At the LDA level, MnS₂ in P3̄m1 (+2.4% biaxial strain in the (0001) plane) shows a density of electronic states g(E) within roughly 0.2 eV on either side of the Fermi level of 0.703 states/eV per atom, a Fermi-surface average of v_F of 2.833 10⁵ m/s, a spin polarisation of the electronic states near the Fermi level of -48.35 %, a largest local magnetic moment (spin contribution) of 2.402 μB, an E_MCA (positive: easy axis, negative: easy plane) of -0.069 meV atom⁻¹ and a uniaxial magnetocrystalline anisotropy constant K_u (positive for easy axis) of -0.723 MJ/m³. Measurements on unstrained MnS2 (pyrite, Pa-3) find an ordered moment of 5 μB (for Mn).

At the GGA-PBEsol level, VCo3 in I4/mmm shows a density of electronic states g(E) within roughly 0.2 eV on either side of the Fermi level of 1.159 states/eV per atom, a Fermi-surface average of v_F of 2.334 10⁵ m/s, a spin polarisation of the electronic states near the Fermi level of -20.54 % and a largest local magnetic moment (spin contribution) of 0.931 μB.

According to GGA-PBEsol, HfFe₄Ag in F4̄3m has a calculated E_gap of 0.00 eV.

At the GGA-PBEsol level, Hg6SSe2Te3 in Pmm2 shows a V/N of 31.0 Å3/atom.

At the Stillinger-Weber (force field) level, CdZn4Se4Te in R3m (+1% biaxial strain in the (0001) plane) shows a V/N of 25.0 Å3/atom.

At the optPBE-vdW level, NbV₄Co in F4̄3m shows a density of electronic states g(E) within roughly 0.2 eV on either side of the Fermi level of 1.300 states/eV per atom, a spin polarisation of the electronic states near the Fermi level of 4.40 % and a largest local magnetic moment (spin contribution) of 1.271 μB.

According to N12, Na₂AlH₅ in P4/mmm has an enthalpy of formation of 0.01 eV/atom.

At the r²SCAN level, Cd₄MnS₄Se in I4̄ (spins ferromagnetic) shows an enthalpy of formation of -0.84 eV/atom.

At the BEEF-vdW level, Cu₂CdZrTe₄ in Aem2 shows an enthalpy of formation of -0.29 eV/atom.

At the GGA-PBEsol level, VBiO₃ in Pm3̄m (on the lattice of AlBiO3) shows a density of electronic states g(E) within roughly 0.2 eV on either side of the Fermi level of 0.488 states/eV per atom and a largest local magnetic moment (spin contribution) of 0.055 μB.

At the r²SCAN level, TiRh₃ in Pm3̄m shows a cell parameter a of 3.825 Å, a mass density of 10.58 g/cc, a mean NN distance of 2.705 Å, a shortest Ti–neighbor distance in the first coordination shell of 2.705 Å and a maximum first-shell bond length around titanium of 2.705 Å. Experiment gives TiRh3 (Pm-3m) a = 3.823 Å (L1_2) and a density of 10.51 g/cm³.

At the HSE06 level, RbLi₂InF₆ in R3̄ shows a calculated direct band gap of 7.779 eV.

According to GGA-PBEsol, PdCu₅ in P6̄2m has an elastic modulus C33 of 286.2 GPa, an elastic modulus C44 of 44.75 GPa, a Voigt-Reuss-Hill Poisson ratio ν_VRH of 0.364, a longitudinal sound speed in the polycrystalline material of 4.962 km s⁻¹, a v_t (polycrystal) of 2.295 km s⁻¹ and a Debye temperature from elastic constants of 336.7 K.

According to LDA, Hf₃Zr₃AgSb₂ in P6̄2m has a density of electronic states g(E) within roughly 0.2 eV on either side of the Fermi level of 0.708 states/eV per atom.

At the vdW-DF-cx level, Na₃NO₃Se in R3c (remark: doubtful) shows a hole effective mass (harmonic mean over directions) of 6.419 m₀.

At the GGA-PBEsol level, CsPbSb in P63mc (remark: doubtful) shows an electron band mass of 0.31 m₀.